According to BEEF-vdW + harmonic transition-state theory on rescaled rev-vdW-DF2 geometries and vibrations, F migration (inward) at PtSi(011) (Si termination) (lattice setting b < a < c, most weakly held atom of the F overlayer at 5.1 × 10¹⁴ atoms/cm² (4 per cell), the remaining atoms left on the surface, initial state the most stable surface site, final state the most stable site at depth ≤ 2.37 Å) (remark: not checked against measurements; the saddle leads to a state with a displaced host atom) has a log₁₀ rate constant (s⁻¹) at 200 °C of -35.7, a log₁₀ rate constant (s⁻¹) at 300 °C of -27.4 and a log₁₀ rate constant (s⁻¹) at 400 °C of -21.5.
At the r2SCAN molecular dynamics level, the recoil ejection of GaF from the surface of GaN(10-10) slab whose top Ga atoms each carry one F and whose top N atoms each carry one H (0.99 nm² cell, 0 K, one simulation of a 11.17 eV kick along the outward normal to the whole GaF unit, which is anchored by 3 Ga-N bonds and whose Ga sits 1.60 Å below the top atom) shows a kinetic energy of GaF along the surface normal at t = 155.8 fs of 0.81 eV.
At the r2SCAN on r2SCAN+rVV10 geometries level, the adsorbed product of the step O-WCl4* + AlHMe2 → O-WHCl3* + AlMe2Cl (earlier: WCl5 binds at O-H and loses Cl as HCl) on α-cristobalite SiO2(101) with 4.9 single silanols per nm² (coverage 0.61 per nm²) (remark: the product may have lower forms) shows a ΔE_vac (adsorbate-covered minus adsorbate-free surface) of 0.39 eV.
According to r2SCAN+rVV10, polar orthorhombic (Pca21) Hf0.5Zr0.5O2 with Ga on 12.5% of the cation sites and compensating vacancies on 3.12% of the O sites ((001) epitaxial film, biaxial strain of +2%, alloy modelled by one Hf14Zr14Ga4O62 SQS, spatially uniform switching by oxygen transit through the metal planes, via Pbcm) (remark: this method missed its lab check; the polar phase is strongly distorted; includes an atom's hop to another site; real films switch at far lower fields) has an intrinsic coercive field from max. dE/dP along the path, forward switching of 21.4 MV/cm and an intrinsic Ec from the steepest slope of the path (backward) of 16.5 MV/cm.
According to one-shot HSE06 on r2SCAN+rVV10 orbitals and geometries, a free-standing (111) slab of monoclinic (P21/c) ZrO2 with 6 cation layers (2 Zr of the second cation layer replaced by La, with 1 O vacancy, per 49 Å² cell, no adsorbates) (remark: not checked against measurements) has a solution energy (hexagonal La2O3 consumed, monoclinic ZrO2 formed) of 0.039 eV per La.
At the optB86b-vdW on r2SCAN geometries level, vacancy-assisted gallium migration in hafnium nitride (HfN) (Fm-3m) (on the N sublattice, in a pair with one N vacancy) (remark: not checked against measurements; activation energies built on it missed their lab check) shows a migration barrier in all three dimensions of 3.47 eV and an E_saddle,max (solute hops) − E_min (solute–vacancy pair) of 3.47 eV.
At the RPBE level, S diffusion along the coincidence interface of Mo(001) with TiN(001) (8:9 coincidence cell, rotation angle 45°, TiN strained by -0.7% and -0.7%) (remark: the same calculation in r2SCAN missed its lab check; an idealized interface) shows a migration barrier of the S_Mo–V_Mo complex in the [010] direction of 1.99 eV, a migration barrier of the S_Mo–V_Mo complex in the [-100] direction of 1.99 eV, a S interstitial(cy) migration barrier along [010] of 1.29 eV and a S interstitial(cy) migration barrier along [-100] of 1.29 eV.
At the r2SCAN level, Si at an Ta site in a-Ta50N32O18 (mean of the per-site values) (remark: not checked against measurements; a learned potential made the glass; some hops don't start from their lowest state; some hops differ from the host atom's; only 2 sites gave a value; sites were chosen for an easy hop of the host's atom) shows a solute–vacancy binding energy for an adjacent Ta vacancy (positive = attraction) of 0.34 eV and a difference in vacancy-mediated diffusion activation energy from Ta self-diffusion, taken as barrier difference less vacancy binding energy of -1.06 eV.
According to rev-vdW-DF2, α-In2Se3-structured Ga2S3 bilayer, back to back with the fourfold sides outermost, AbBcA BaCcB → AbBcA CbAaC sliding (site letters run upward through the stack, cations lowercase and anions uppercase) (remark: not checked against measurements; this method probably binds layers somewhat too strongly) has a binding energy per area between adjacent layers of 16.99 meV Å⁻².
According to PBEsol ΔSCF on r2SCAN+rVV10 geometries, an O atom (in C2H4O; bonded to C, and to Ti of the surface) of reacted MeCHO (turned into C2H5O2 (with OH from the slab, on Ti)) on OH-terminated anatase TiO2(001) (4.7 terminal OH nm⁻²) (adsorption density 0.78 nm⁻²) (remark: not checked against measurements; the real surface's full reconstruction is left out; other products may be lower) has a core-level O 1s binding-energy shift (relative to O bonded to C in gaseous MeCHO) of -1.98 eV.
According to PBEsol, polar orthorhombic (Pca21) HfO2 with La on 6.25% of the cation sites and compensating vacancies on 1.56% of the O sites ((111) film at -1% biaxial strain, one quasi-random Hf30La2O63 cell, uniform polarization reversal with oxygen crossing the cation planes, through Pbcm) (remark: not checked against measurements) has a transition-state energy for polarization switching, relative to the initial polar state of 148.6 meV per formula unit, an end-point energy difference of the switching path (final minus initial) at fixed dopant arrangement of 8.3 meV per formula unit and a spontaneous polarization Ps (half the switched charge along c) of 65.6 μC/cm2.
According to LC-ωPBE, a Si dangling bond back-bonded to two C and one O near the SiO2/3C-SiC(001) interface (0.8 Å into the 3C-SiC from interface 1, total charge 0, reaction: Si• + H2 → Si-H + H) (remark: one path at one site in one model; may include a change elsewhere in the stack; the products have a lower arrangement; the same calculation in HSE06 missed its lab check) has an EFS relative to neutral DB + H2(g) of 1.46 eV.